{"formula": "tetragonal ThOS(001) with a β-ThCl4(001) overlayer", "xc": "r²SCAN+rVV10 with HSE06 band edges", "valence offset (film less substrate) [eV]": -2.09, "conduction offset (film less substrate) [eV]": 1.14}
{"formula": "NiSi on a Si(110) substrate, with In segregation", "xc": "DFT-r2SCAN", "interface energy [J/m²]": 1.30}
{"formula": "As substituting for Si at the MoSi2(110)/Si(111) interface", "case": "1.95×10¹⁴ per cm²", "xc": "DFT-r2SCAN", "remark": "an idealized interface; this method failed its lab check", "electron barrier [eV]": 0.16, "hole barrier [eV]": 0.62}
{"formula": "cubic Ca(100) on SnSe(010) (Cmcm)", "xc": "r²SCAN+rVV10", "shortest distance across [Å]": 2.81, "interface dipole [eV]": -0.95}